With DFT (r2SCAN), we obtain for Ag$_{5}$Ga$_{2}$ (C2/c, #15) a resistivity × MFP, worst axis of 13.8 ×10⁻¹⁶ Ω m².

Calculations on Mg$_{7}$Ga$_{5}$ (C2/m, #12) with DFT (r2SCAN) yield a resistivity × MFP, worst axis of 13.6 ×10⁻¹⁶ Ω m².